First-principles data

[r2SCAN] orthorhombic CsRb2Au5Zn2 in Amm2, orthorhombic: magnetic moment per atom = 0.00 μB per atom
[r2SCAN] cubic ThRuTe in F-43m, cubic: ρ_calc = 10.26 g/cc, E_hull (compound itself excluded from the hull) = 95 meV per atom, E_coh per atom = 5.68 eV atom⁻¹
[r²SCAN+rVV10] Rb2Hg3Sn2F12 in C2/m: ρ_calc = 6.03 g/cc, E_coh per atom = 3.58 eV atom⁻¹
[DD-r²SCANH with spin-orbit coupling] orthorhombic rubidium calcium tribromide (RbCaBr3) in Pnma, orthorhombic: calculated band gap = 7.46 eV
[r²SCAN+D4] monoclinic zirconium tritelluride (ZrTe3) in P21/m, monoclinic: width of the energy window where the principal components of Re ε differ in sign = 0.25 eV, chroma = 3, CIELAB lightness = 67, a* (CIE 1976 L*a*b*) = 3, b* component in CIE L*a*b* color space = 1, smallest principal value of ħω_p = 0.67 eV
[r2SCAN] triclinic Na5H5B6O14 in P-1, triclinic: magnetic moment per atom = 0.00 μB per atom
[r2SCAN] trigonal LiScMo2O8 in P-3m1, trigonal: ρ_calc = 3.66 g/cc, E_hull (compound itself excluded from the hull) = 50 meV per atom, E_coh per atom = 5.82 eV atom⁻¹; vs lab value: LiScMo2O8 (phase not stated): density 3.5 g/cm³ (single crystal)
[r2SCAN] cubic Mg2RhSi in F-43m, cubic: average C_abs/V of a small sphere in water (λ = 700–1350 nm) = 14.5 μm² per μm³, average C_abs/V of a small sphere in water (λ = 400–700 nm) = 14.1 μm² per μm³